Calculated properties

La$_8$CoCu$_2$ (space group C2/m, no. 12), Cd$_{Cu}$, site fraction 1/6 by DFT-HSE06 => substitution energy E$_{sub}$ -0.02 eV
Cu$_2$BiInSe$_4$ (space group I$\bar{4}$2m, no. 121), Cd$_{Bi}$, site fraction 1/4 by r2SCAN+D3(BJ) => substitution energy E$_{sub}$ -1.12 eV